Simulation summary

formula & symmetry & system & theory & remark & result \\
\hline
WSBr$_4$ & P$\bar{1}$, #2 & - & r²SCAN+D3(BJ) & doubtful & direction-averaged hole mass m$_h$ (harmonic mean) 1.933 m₀ \\
ZnCu$_2$SiS$_2$Se$_2$ & Fmm2, #42 & at 12 GPa & HLE16 & doubtful & direction-averaged hole mass m$_h$ (harmonic mean) 0.634 m₀ \\
GaInO$_3$ & C2/c, #15 & - & DFT-r2SCAN & doubtful & direction-averaged hole mass m$_h$ (harmonic mean) 2.568 m₀ \\
C$_7$H$_6$P$_2$ & P2$_1$, #4 & - & r²SCAN+D3(BJ) & doubtful & direction-averaged hole mass m$_h$ (harmonic mean) 2.970 m₀ \\
wurtzite-stannite Cu2ZnGeS4 & Pmn21 & -0.8% uniaxial strain along [010] & DFT-r2SCAN & - & direction-averaged hole mass m$_h$ (harmonic mean) 0.520 m₀; energy relative to the unstrained structure 0.388 meV atom⁻¹; uniaxial stress (+ tensile, − compressive) -0.778 GPa \\
CuKRb$_2$Cs$_2$Sb$_2$ & R$\bar{3}$m, #166 & biaxially strained by -2% in the (10$\bar{1}$0) plane & DFT-r2SCAN & - & direction-averaged hole mass m$_h$ (harmonic mean) 1.518 m₀; energy relative to the unstrained structure 3.142 meV atom⁻¹; average in-plane stress (tensile positive) -0.577 GPa \\
TaAlSn$_2$O$_6$ & R$\bar{3}$, #148 & - & r²SCAN+rVV10 & - & direction-averaged hole mass m$_h$ (harmonic mean) 0.442 m₀ \\
AuLaO$_2$ & Pnnm, #58 & (010) plane strained biaxially by +1.5%, remaining dimensions unchanged & DFT-r2SCAN & doubtful & direction-averaged hole mass m$_h$ (harmonic mean) 1.078 m₀ \\